First-principles data

ordered GeS0.5Se0.5 in Pmc21, #26
functional: rev-vdW-DF2
ΔHf: -0.32 eV atom⁻¹

Nb2W2S5TeSe2 in Pm
functional: PBE+D3(BJ)
ΔHf: -0.85 eV atom⁻¹

beta-Ge3N4 in P63/m
functional: DFT (LDA)
remark: doubtful: it includes the strain energy of another functional's geometry
ΔHf: -0.43 eV atom⁻¹
measured: Ge3N4 (phase not stated): formation enthalpy -15.1 kcal/mol (298 K)

CdAlInTe4 in I-4, #82
functional: DFT-PBE
ΔHf: -0.43 eV atom⁻¹

BeBr2 in Ibam, #72
functional: r2SCAN+rVV10
remark: doubtful: it includes the strain energy of another functional's geometry
ΔHf: -1.34 eV atom⁻¹
measured: formation enthalpy -353.5 kJ/mol (298.15 K)

SnGeSb2Te5 in Cm, #8
functional: DFT-r2SCAN
ΔHf: -0.09 eV atom⁻¹

Zn5HgS4Se2 in Cm, #8
functional: DFT-PBEsol
ΔHf: -0.67 eV atom⁻¹

Ti4CN in Cmmm
functional: DFT-PBEsol
remark: doubtful: it includes the strain energy of another functional's geometry
ΔHf: -1.19 eV atom⁻¹

GeBi2SeTe3 in R3m
functional: rev-vdW-DF2
ΔHf: -0.04 eV atom⁻¹

MoReS2Te2 in Cm
functional: PBE+rVV10L
remark: doubtful: it includes the strain energy of another functional's geometry
ΔHf: -0.34 eV atom⁻¹

Hf3ZrN4Cl4 in Cm, sheet, 1 layer
functional: optB88-vdW
remark: doubtful: it includes the strain energy of another functional's geometry
ΔHf: -2.18 eV atom⁻¹

AlScO3 in P3m1, sheet, 1 layer
functional: MACE-MPA-0+D3(BJ) (machine-learned potential)
ΔHf: -3.23 eV atom⁻¹

W3MoSe4TeS3 in Pm, #6
functional: PBE+D3(BJ)
ΔHf: -0.67 eV atom⁻¹

IrPtGeSi in Pmn21, #31
functional: PW91
remark: doubtful: it includes the strain energy of another functional's geometry
ΔHf: -0.49 eV atom⁻¹

In3Ga3Sb5P in P31m, #157
functional: DFT-PBE
remark: doubtful: it includes the strain energy of another functional's geometry
ΔHf: -0.13 eV atom⁻¹

BiSbSe2Te in C2/m, #12
functional: PBE+D3(BJ)
ΔHf: -0.25 eV atom⁻¹

Ba2ZrSnO6 in Fm-3m, #225
functional: DFT-PBEsol
ΔHf: -2.88 eV atom⁻¹

BAlN2 in Pmn21, #31
functional: r2SCAN+rVV10
remark: doubtful: it includes the strain energy of another functional's geometry
ΔHf: -1.27 eV atom⁻¹

RuCoAl2 in P4/mmm, #123
functional: SevenNet-l3i5 (machine-learned potential)
ΔHf: -0.66 eV atom⁻¹

Al2AsBi in P3m1, #156
functional: DFT-PBE
remark: doubtful: it includes the strain energy of another functional's geometry
ΔHf: -0.13 eV atom⁻¹

PdSe2 in Pa-3
functional: DFT-PBE
ΔHf: -0.25 eV atom⁻¹

Ni4AuCuSn2 in R-3m, #166
functional: DFT (LDA)
remark: doubtful: it includes the strain energy of another functional's geometry
ΔHf: -0.14 eV atom⁻¹

ordered In0.5Ga0.5Se in Cm, #8, 2D sheet, 1 layer thick
functional: PET-OMAD-S+D3(BJ) (machine-learned potential)
ΔHf: -0.36 eV atom⁻¹

MgCo6Si6 in P6/mmm
functional: DFT-r2SCAN
ΔHf: -0.35 eV atom⁻¹